Simulation summary

amorphous-phase Al2O3, one N2 molecule, at one cell's bottleneck, centred 1.65 Å from the nearest atom of the undisturbed glass, closest contact N to Al 1.89 Å by r2SCAN+rVV10 (remark: not checked against measurements; a learned potential made the glass; bonds of the glass change; for the intact gas, which may also react with the glass; the gas only turns or shifts at the saddle; the gas is partly an ion, which semilocal DFT favours; a lower path may be missing) -> permeation activation energy EP (maximum along the most favorable pathway through the glass, measured from the free gas) 5.41 eV, percolation barrier for diffusion through the glass, measured from the deepest site 4.86 eV, zero-point vibrational energy correction to the permeation barrier height 0.10 eV